Computed values

the aqueous equilibrium [PtCl3(H2O)]⁻ ⇌ [PtCl3(OH)]²⁻ + H⁺ by LC-ωPBE-D3(BJ)/SMD//B3LYP-D4 with no outer waters and a literature proton hydration energy (remark: the same calculation in ωB97M-V/SMD missed its lab check; the method's mean absolute error on like measurements is 4.1 log units) -> acid ionization constant (pK_a) at 25 °C 11.2
dissociation of [TaF(OH)5]⁻ into [TaOF(OH)4]²⁻ and H⁺ in water by ωB97M-V/SMD//B3LYP-D4 with 12 explicit outer waters (remark: this method missed its lab check; the method's mean absolute error on like measurements is 1.6 log units) -> acid ionization constant (pK_a) at 25 °C 6.2, standard molar Gibbs energy of reaction at 25 °C 35.3 kJ/mol
conversion of [ReO3(OH)(H2O)] to [ReO4]⁻ in water by H⁺ dissociation coupled with H2O elimination by ωB97M-V/SMD//B3LYP-D4 with 12 explicit outer waters plus a DLPNO-CCSD(T) correction found without them (remark: the same calculation in ωB97M-V/SMD missed its lab check; the method's mean absolute error on like measurements is 1.9 log units; a species may have a lower form) -> acid ionization constant (pK_a) at 25 °C -5.8
aqueous-phase deprotonation step [TiOCl2(H2O)3] → [TiOCl2(OH)(H2O)2]⁻ + H⁺ by r²SCAN-D4/SMD//B3LYP-D4 with 12 explicit outer waters (remark: the same calculation in ωB97M-V/SMD missed its lab check; the method's mean absolute error on like measurements is 2.6 log units) -> acid ionization constant (pK_a) at 25 °C 3.4
equilibrium [OsO4(OH)]⁻(aq) + H2O ⇌ [OsO4(OH)2]²⁻(aq) + H⁺(aq) by ωB97M-V/SMD//B3LYP-D4 with 12 explicit outer waters plus a DLPNO-CCSD(T) correction found without them (remark: the same calculation in ωB97M-V/SMD missed its lab check; the method's mean absolute error on like measurements is 1.9 log units) -> acid ionization constant (pK_a) at 25 °C 15.5
dissociation of [MoO2(O2)(OH)]⁻ into [MoO3(O2)]²⁻ and H⁺ in water, ligand, in any protonation state: peroxide by DLPNO-CCSD(T)/CBS//B3LYP-D4 plus ωB97M-V/SMD solvation with no outer waters and a literature proton hydration energy (remark: the same calculation in ωB97M-V/SMD missed its lab check; the method's mean absolute error on like measurements is 4.4 log units) -> acid ionization constant (pK_a) at 25 °C 13.0
the aqueous equilibrium [La(OH)2(H2O)5]⁺ ⇌ [La(OH)3(H2O)4] + H⁺ by r²SCAN-D4/SMD//B3LYP-D4 with no outer waters and a literature proton hydration energy (remark: the same calculation in ωB97M-V/SMD missed its lab check; the method's mean absolute error on like measurements is 4.0 log units) -> acid ionization constant (pK_a) at 25 °C 14.4
aqueous equilibrium [Co(OH)3(H2O)2]⁻ ⇌ [Co(OH)4]²⁻ + H2O + H⁺ by PBE0-D3(BJ)/SMD//B3LYP-D4 with 12 explicit outer waters (remark: the same calculation in ωB97M-V/SMD missed its lab check; the method's mean absolute error on like measurements is 2.2 log units) -> acid ionization constant (pK_a) at 25 °C 9.6
ionization of [Al(C3H3O4)(H2O)4]²⁺ in water to H⁺ and the conjugate base [Al(C3H2O4)(H2O)4]⁺, ligand, in any protonation state: malonate by DLPNO-CCSD(T)/CBS//B3LYP-D4 plus ωB97M-V/SMD solvation with no outer waters and a literature proton hydration energy (remark: the same calculation in ωB97M-V/SMD missed its lab check; the method's mean absolute error on like measurements is 4.4 log units) -> acid ionization constant (pK_a) at 25 °C -5.4
aqueous equilibrium [VOF3(OH)(H2O)]⁻ ⇌ [VO2F3]²⁻ + H2O + H⁺ by ωB97M-V/SMD//B3LYP-D4 with no outer waters and a literature proton hydration energy (remark: this method missed its lab check; the method's mean absolute error on like measurements is 4.1 log units) -> acid ionization constant (pK_a) at 25 °C 4.0, standard molar Gibbs energy of reaction at 25 °C 22.7 kJ/mol
the aqueous equilibrium [Ga(NH2OH)(H2O)5]³⁺ ⇌ [Ga(NH2OH)(OH)(H2O)4]²⁺ + H⁺, ligand, in any protonation state: hydroxylamine by PBE0-D3(BJ)/SMD//B3LYP-D4 with 12 explicit outer waters (remark: the same calculation in ωB97M-V/SMD missed its lab check; the method's mean absolute error on like measurements is 2.2 log units) -> acid ionization constant (pK_a) at 25 °C 0.5
the aqueous equilibrium [Co(C3H4N2)(H2O)5]³⁺ ⇌ [Co(C3H3N2)(H2O)5]²⁺ + H⁺, ligand, in any protonation state: imidazole by ωB97M-V/SMD//B3LYP-D4 with 12 explicit outer waters (remark: this method missed its lab check; the method's mean absolute error on like measurements is 1.6 log units; a ligand is largely a radical, so the oxidation state is only formal; a species may have a lower form) -> acid ionization constant (pK_a) at 25 °C -4.0, standard molar Gibbs energy of reaction at 25 °C -22.5 kJ/mol